DFT results

In experiments on CdTe (cubic, F-43m), the electron affinity is 4.28 eV. We ran PBE on wurtzite CdTe (10$\bar{1}$0) (12.1 Å film) and found that its electron affinity is 4.12 eV.
When HgMg$_{3}$S$_{2}$Se$_{2}$ (11$\bar{2}$0) (P3m1) (4.1 Å film) is calculated with r²SCAN, the surface energy is 0.28 J/m2.
We ran PET-OMat-S+D3(BJ) (machine-learned potential) on a sheet of PbSiAs2 (R3m) (1 layer) and found that its formation energy is 0.20 eV/atom.
We ran LAK on a substitutional Sb impurity at the Co site in CoRh$_{2}$O$_{4}$ (I4$_{1}$/amd) (1 in 4) (remark: doubtful: the moment doesn't fit the electron count, so bands are partly filled on this k-mesh) and found that its net spin moment of the cell is 2.796 μB and its largest spin moment on one atom is 2.609 μB.